Simulation summary

* a-Zn0.8Hf0.2O1.2: r2SCAN+rVV10 (remark: a learned potential made the glass) mass density 6.54 g/cm3
* a-Ge0.12As0.3Te0.26S0.32: r2SCAN+rVV10 (remark: a learned potential made the glass) site-averaged As Born charge 1.08 e, site-averaged Ge Born charge 2.65 e, site-averaged S Born charge -1.64 e, site-averaged Te Born charge -0.46 e
* a-Ge0.26Se0.52S0.22: r2SCAN+rVV10 (remark: a learned potential made the glass) site-averaged Ge Born charge 2.39 e, site-averaged S Born charge -1.14 e, site-averaged Se Born charge -0.72 e
* a-Sn0.65Zn0.22W0.13O1.91: r2SCAN+rVV10 (remark: a learned potential made the glass) Cahill-Pohl minimum thermal conductivity at 300 K 0.91 W m⁻¹ K⁻¹, high-temperature minimum thermal conductivity (Cahill model) 1.0 W m⁻¹ K⁻¹, longitudinal wave velocity 4.83 km s⁻¹, transverse sound velocity vt 2.56 km s⁻¹